{"compound": "the reaction MoOF* → MoO* + F* on Mo(321)", "method": "RPBE//rev-vdW-DF2", "activation barrier from the adsorbed reactant [eV]": 0.45}
{"compound": "elementary step Si3H8* → SiH3SiHSiH3* + H* on the Si termination of tetragonal MoSi2(112) at 12.1 nm⁻² O precoverage", "system": "1.24 nm² cell", "method": "optB88-vdW//rev-vdW-DF2", "remark": "the same calculation in rev-vdW-DF2 missed its lab check on clean surfaces' barriers; the surface itself rearranges; the layer has a lower arrangement that the search missed; may include a further rebuilding of the surface", "activation barrier from the adsorbed reactant [eV]": 1.32, "reverse activation barrier from the separately adsorbed products [eV]": 1.56}